At the TASK on r2SCAN+rVV10 geometries level, a P4mm BaTiO₃(001) ferroelectric capacitor with SrO-terminated SrRuO₃(001) top and bottom electrodes in short circuit (17 cation planes thick, ending in TiO2, cubic perovskite SrRuO3 strained to fit the film, abrupt single-domain model, with Hf in place of all the outermost cations at its top interface, at the bottom electrode) (remark: the same calculation in r2SCAN+rVV10 missed its lab check; includes any change in the interface's bonding) shows a change in electron Schottky barrier height on polarization reversal (P away from minus toward the electrode) of 0.89 eV. According to PBEsol with a finer k-mesh on r2SCAN+rVV10 geometries, FE Hf₀.₅Zr₀.₅O₂(001) (Pca2_1) between Si-terminated CoSi₂(001) plates with no voltage across them (film: 6 cation layers of ordered alloy, electrodes: fluorite-type CoSi₂ strained to film, model: abrupt and single-domain, polarization reference: cubic fluorite) (remark: the same calculation in r2SCAN+rVV10 missed its lab check; the electrode is strained by up to 5.1%; the film is so thin that its interfaces distort its middle; includes any change in the interface's bonding) has a change in electron Schottky barrier height on polarization reversal (P away from minus toward the electrode) of 0.05 eV.